First-principles data

PBEsol gives RbCs4AuP2 (space group R-3m) an energy of formation of -0.3 eV/atom.
SevenNet-0 (machine-learned potential) gives CdCoNiPb (space group F-43m, cubic) an energy of formation of 0.3 eV/atom.
MS0 predicts that Hf3Te (space group Pm-3m, cubic) has a density of states within about 0.2 eV of the Fermi level of 0.945 states/eV per atom and a mean Fermi velocity of 3.936 10⁵ m/s.
r²SCAN predicts that Mg2PN3 (space group Cmc21) (+2% biaxial strain in the (100) plane, other dimensions held) has a mean distance to the nearest neighbour of 1.793 Å, a shortest distance from Mg to its first shell of neighbours of 2.090 Å and a longest distance from Mg to its first shell of neighbours of 2.156 Å.